amorphous In-Zn oxide (In:Zn = 5:1), In atom (bonded to 6 O; 3.50 Å from the defect) at an O vacancy (charge 0; the missing O was bonded to 4 In; nearest metals In at 1.9 Å, In at 2.3 Å, In at 2.5 Å, In at 2.7 Å and Zn at 3.1 Å) by HSE06 on r2SCAN geometries (remark: such values missed their lab check, which had only other elements; a learned potential made the glass; it may ionize in a larger cell) -> C_Q(¹¹⁵In) -98 MHz